{"compound": "MnPtCoGe", "space_group": "F-43m", "method": "MACE-MPA-0 (machine-learned potential)", "volume per atom [Å³ per atom]": 13.7}